Calculations on a N_O center (site 3 of 4) in magnesium zinc oxide Mg6ZnO7 (R-3m, rhombohedral) (14.3% N doping) with DFT (PBE) yield an a-axis length of 3.011 angstrom, a c of 52.61 angstrom, an average distance from the dopant site to its 6 nearest neighbors of 2.220 angstrom and a ΔV_atom/V_atom of 1.755 %.

With DFT (PBE), we obtain for ordered Ga0.8Al0.2P (Imm2, orthorhombic) an a-axis length of 3.893 angstrom, a b lattice parameter of 19.46 angstrom, a c of 5.502 angstrom, a mass density of 3.671 g cm⁻³, an average distance from each atom to its closest neighbor of 2.381 angstrom and a separation of the closest pair of atoms of 2.378 angstrom.

Calculations on a Sn_In center (site 1 of 2) in indium gallium aluminum nitride In2Ga3AlN6 (P1, triclinic) (1-in-4 replacement) with DFT (PBEsol) yield an a-axis length of 3.278 angstrom, a b lattice parameter of 5.314 angstrom, a c of 8.809 angstrom, an average distance from the dopant site to its 4 nearest neighbors of 2.094 angstrom and a ΔV_atom/V_atom of 0.990 %.

With DFT (PBEsol), we obtain for a N_Se center (site 3 of 4) in ordered Mg0.5Zn0.5Se (Cm, monoclinic) (12.5% N doping) an a-axis length of 14.76 angstrom, a b lattice parameter of 3.990 angstrom, a c of 6.870 angstrom, an average distance from the dopant site to its 4 nearest neighbors of 1.991 angstrom and a ΔV_atom/V_atom of -8.225 %.